* uncovered Cu(111) compared with a SiOCH surrogate, methylated amorphous SiO₂ carrying 2.8 Si-bound CH₃ and 1.4 OH per nm², initial uptake of TaCl5 after the inhibitor (dimethylamino)trimethylsilane (100 Pa; a full layer wherever it stays), p_precursor = 10 Pa: transition-state theory on r²SCAN+rVV10 (no better than guessing on published processes) (remark: this method missed its lab check on sticking probabilities; first steps on ideal surfaces, not a film's selectivity; one patch of a glass that a learned potential made; the slab may have a lower form; this approach missed its lab check on selectivity) log10 of the uptake rate on Cu(111) over that on SiOCH (250 °C) 16.5